## Co9Cu5 in No. 38
GGA-PBEsol results
longest Cu–neighbour distance in the first coordination sphere: 2.528 Å

## Co2Pt2Cu3 in No. 12, (001) in-plane biaxial strain of +0.75%
GGA-PBEsol results
longest Cu–neighbour distance in the first coordination sphere: 2.732 Å
εzz (z normal to the (001) plane): -0.695 %

## triclinic CuWO4 in P-1, +1% uniaxial strain along [001]
r²SCAN results
longest Cu–neighbour distance in the first coordination sphere: 2.002 Å
average Poisson strain: -0.198 %

## La2CuN3 in No. 71, (100) in-plane biaxial strain of +1.2%
r²SCAN results
longest Cu–neighbour distance in the first coordination sphere: 1.996 Å
εzz (z normal to the (100) plane): -0.938 %

## Cu2CoI4 in No. 42, (001) in-plane biaxial strain of +1.5%
r²SCAN results
longest Cu–neighbour distance in the first coordination sphere: 2.618 Å
εzz (z normal to the (001) plane): -1.757 %

## orthorhombic BaCu2Se2, (001) in-plane biaxial strain of +1.2%
r²SCAN results
longest Cu–neighbour distance in the first coordination sphere: 2.777 Å
εzz (z normal to the (001) plane): -0.806 %

## CoNiAgCu in No. 25, uniaxial strain ε = -0.5% along [001]
GGA-PBEsol results
longest Cu–neighbour distance in the first coordination sphere: 2.593 Å
average Poisson strain: 0.178 %

## BaCu2Bi4 in No. 65, (010) in-plane biaxial strain of -1.6%
r2SCAN+D3(BJ) results
longest Cu–neighbour distance in the first coordination sphere: 2.531 Å
εzz (z normal to the (010) plane): 1.580 %